First-principles data

Calculations on AuScO3 (space group No. 65) with r²SCAN yield a CBM effective mass of 3.92 m_0.